Calculated properties

compound  space group  theory  ΔE_f [eV per atom]
Na2AgAs  Cmcm  r²SCAN  -0.47